Q: What does r2SCAN+rVV10 give for the (10-17) anti-CdCl2-type Cs₂O surface?
A: The surface energy is 0.2 J/m2.

Task: estimate the r2SCAN result for ZnIn₂Te₂O₁₀ in P4₂/mnm.
Answer: density 6.62 g/cm³, energy above competing phases 30 meV/atom and cohesive energy 4.04 eV/atom

Q: What does HSE06 give for Tl₂BrF in R-3m?
A: The theoretical least direct gap is 2.61 eV.

Task: estimate the r2SCAN result for LiBeN in R-3m.
Answer: theoretical band gap 3.3 eV